1. H<sub>2</sub>O adsorption complex on clean W(110), molecular adsorption, coverage 0.88 nm⁻²: RPBE shortest adsorbate–surface O–W distance 2.37 Å
2. C5H5* → cyclo[CCHCHCHCH]* + H* on Al/Rh-terminated RhAl(110): harmonic transition-state theory on rev-vdW-DF2 (remark: this method missed its lab check on barriers) 200 °C forward rate constant, log10(k/s⁻¹) 4.0, 300 °C forward rate constant, log10(k/s⁻¹) 5.6, 400 °C forward rate constant, log10(k/s⁻¹) 6.7, log10 of the site-normalized backward rate constant in s⁻¹ at unit coverages, 300 °C 8.6
3. gas-phase dissociative ionization e⁻ + Ir(CNMe) → Ir⁺ + CNMe + 2 e⁻, CNMe: methyl isocyanide: PBE0-D3(BJ)//ωB97X-D3(BJ) (remark: not checked against measurements; a ground state's spin is unsure) minimum energy thermochemically required for the reaction at 0 K 11.70 eV
4. C + O system (two neutral atoms in free space), vs. E<sub>cm</sub>, classical scattering on the repulsive part of V(r), lowest state found: scalar-relativistic ωB97M-V (remark: not checked against measurements) MTCS at 100 eV 1.10 Å², MTCS at 300 eV 0.623 Å², MTCS at 1000 eV 0.230 Å², MTCS at 3000 eV 0.0758 Å²
5. gaseous SiHMe(OEt), name: ethoxohydrido(methyl)silicon: ωB97M-V//ωB97X-D3(BJ) energy of the relaxed cation relative to the cation at the neutral geometry -1.18 eV, energy of the optimised anion relative to the vertically formed anion -0.67 eV
6. gaseous Hf(SH)2, name: bis(sulfanyl)hafnium: PBE0-D3(BJ)//ωB97X-D3(BJ) (remark: not checked against measurements) vertical ionisation energy (VIE) 7.46 eV, IP_ad 6.95 eV, vertical first electron affinity 1.13 eV, AEA 1.20 eV, first VDE of the corresponding monoanion 1.30 eV
7. amorphous HfO<sub>2</sub> with 6.7×10¹⁴ OH/cm², reaction Hf(NEtMe)4 → HfC12H32N4(H)* (in which the surface's O-H bond parts, with what it took from the surface in brackets; Hf(NEtMe)4 = tetrakis(ethylmethylamido)hafnium) at a full inhibitor layer of acetylacetone (enol) (bound by Hacac + OH* → C5H7O2* + H2O; 3.3 per nm²), less one molecule per cell,, 1.19 nm² supercell: r2SCAN+rVV10 (remark: one patch of a glass that a learned potential made) r‡(N–H) for the reacting atoms 1.20 Å, r‡(O–H) for the reacting atoms 1.34 Å, r‡(Hf–O) for the reacting atoms 4.47 Å
8. hydrogen-terminated Si<sub>0.5</sub>Ge<sub>0.5</sub> (100)-(2×1) with singly capped dimer atoms, modified by adding 4.9 × 10¹⁴ cm⁻² of HF, recoil ejection of F from the surface, topmost F, bonded to 1 surface Si atom, initial velocity along the outward normal, 1.22 nm² supercell, T = 0 K: PBEsol on r2SCAN geometries (remark: not checked against measurements) energy required to fully detach neutral F without re-optimisation of any atomic positions 7.05 eV
9. In-Ga-Zn oxide (amorphous, 1:1:2 metal atomic ratio), Zn atom (bonded to 5 O; 3.58 Å from the defect) at an O vacancy (charge 0; the missing O was bonded to 2 In and 2 Zn; nearest metals Zn at 1.7 Å, In at 1.7 Å, In at 2.3 Å, Zn at 3.0 Å and Ga at 3.5 Å): r2SCAN meta-GGA (remark: not checked against measurements; a learned potential made the glass; the structure isn't a minimum in HSE06; with the core hole its sign may differ) Zn 1s XPS binding energy shift (initial-state approximation) referenced to the mean of all Zn sites in the defect-free film 0.17 eV, initial-state Zn 1s core-level shift (CLS) from the same atom's binding energy in the pristine structure -0.01 eV
10. diamond cubic Si (Fd-3m), Pt on Si's site next to interstitial H, net spin 1 μB at charge 0 and 0 μB at charge -1: HISS (remark: the spin is unsure) generalised configuration coordinate offset ΔQ between the 0 and -1 charge states 2.87 amu^½ Å, largest atomic displacement between the 0 and -1 charge states 0.26 Å
11. In-Ga-Zn oxide (amorphous, 1:3:6 metal atomic ratio), In atom (with a share of the trapped electrons; neighbours O at 2.11, 2.24, 2.30 and 2.32 Å; nearest metal Zn at 2.89 Å; 1.76 Å from the defect) at an O vacancy (charge 0; the missing O was bonded to 1 In, 1 Ga and 1 Zn; nearest metals Ga at 1.7 Å, In at 1.8 Å, Zn at 2.5 Å, Zn at 3.3 Å and Zn at 3.5 Å): r2SCAN ΔSCF (remark: not checked against measurements; a learned potential made the glass) In 3d core-level binding energy shift relative to the In average in the defect-free film -0.23 eV
12. Al(acac) adsorbed on Mo(110), acac: acetylacetonate: rev-vdW-DF2 shortest Al-Mo distance (adsorbate Al, surface Mo) 2.64 Å, shortest C-Mo distance (adsorbate C, surface Mo) 2.26 Å, shortest H-Mo distance (adsorbate H, surface Mo) 2.04 Å, shortest O-Mo distance (adsorbate O, surface Mo) 2.16 Å, length of the C–H bond in the adsorbed state 1.16 Å, maximum C-C bond length within the adsorbate 1.51 Å